{"formula": "CdZnGeO4", "sg": "Imma", "case": "In(Zn), 1 of 4 replaced", "xc": "DFT-HSE06", "calculated widest gap near the Fermi level [eV]": 1.951, "calculated gap between filled and empty levels [eV]": 0.000}